Computed values

Compound; Symmetry; Method; Remark; Result
Sr8Ag2In; C2/m; DFT (r2SCAN); -; volume 41.4 Å³/atom
LaNi2GaN; Cmcm; DFT (r2SCAN); -; volume 14.7 Å³/atom
V2Co9Ni; P4/mmm; DFT (r2SCAN); -; "mean Bader basin volume (V) 9.1 Å³; mean Bader basin volume (Co) 11.3 Å³; mean Bader basin volume (Ni) 10.7 Å³"
CuHPO3·2H2O; P212121; DFT (r2SCAN); -; hole mass (along c) 3.3 m_e
Sr2AuAl; R3m; r2SCAN+rVV10; metallic, and in good metals electrons carry most of the heat; "electronic thermal conductivity by Wiedemann Franz at 300 K (r2SCAN) 21 W/(m K); bulk over shear modulus 2.28; longitudinal sound speed 2.82 km/s; transverse sound speed 1.48 km/s; mean sound speed 1.66 km/s; Debye temperature 151 K; minimum lattice thermal conductivity 0.30 W/(m K)"
C8H18N2NiP2S2; P21/c; r2SCAN+rVV10; -; "gap slope with pressure -67.5 meV/GPa; calculated gap slope with log volume 0.66 eV; calculated least direct gap slope with log volume 0.66 eV; hydrostatic bulk modulus 9.7 GPa"
Ta3Cr8In; P3m1; DFT (r2SCAN); -; "elastic constant (C11) 375 GPa; elastic constant (C12) 176 GPa; elastic constant (C13) 165 GPa; elastic constant (C33) 388 GPa; elastic constant (C44) 75.1 GPa; elastic constant (C14) 2.6 GPa"
ZrPdAg; I4mm; DFT (r2SCAN); -; formation energy -0.47 eV/atom
AgVP2Se6; P1; r2SCAN+rVV10; -; "shear modulus 16.3 GPa; Young's modulus 41.6 GPa; Poisson ratio 0.28; density 4.92 g/cm³; hydrostatic bulk modulus 25.6 GPa; universal anisotropy index 2.6"
Ca4Ni3In16; P4/mmm; DFT (r2SCAN); -; "mean Bader charge (Ca) 1.30 e; mean Bader charge (Ni) -0.53 e; mean Bader charge (In) -0.22 e"
Y3Pd8Ag; R3m; DFT (r2SCAN); -; "mean Bader charge (Y) 1.75 e; mean Bader charge (Pd) -0.63 e; mean Bader charge (Ag) -0.21 e"
K2Cd3O4; C2/c; r2SCAN shifted to the HSE06 gap; -; "refractive index at long wavelengths 1.97; electronic permittivity 3.90; refractive index at 589 nm 2.22; birefringence at long wavelengths 0.026; birefringence at 589 nm 0.161; onset of direct absorption at 1 per μm 2.14 eV"